In2GaAsSb2 [#44]
functional: r2SCAN0
computed smallest direct gap: 0.773 eV

Cd3HgS3Te [#25]
functional: HSE06 hybrid DFT
computed smallest direct gap: 0.927 eV

RbO2Cl [#63], shear strain of +3.6% between the [001] and [100] directions
functional: HSE06 hybrid DFT
computed smallest direct gap: 4.806 eV

Na2ScInBr6 [R3]
functional: DFT-LDA
computed smallest direct gap: 2.323 eV

Ca4NPTe [#63]
functional: HISS
computed smallest direct gap: 2.253 eV

Sc3InN4 [#221], at 3 GPa
functional: GLLB-SC
computed smallest direct gap: 2.154 eV

Na2Pd3O4 [#71], -2% uniaxial deformation along [001]
functional: HSE06 hybrid DFT
computed smallest direct gap: 1.982 eV
energy relative to the unstrained cell: 1.727 meV/atom
uniaxial stress, positive in tension: -2.324 GPa

TiSi4C5 [I-4]
functional: GFN1-xTB (tight binding)
computed smallest direct gap: 1.230 eV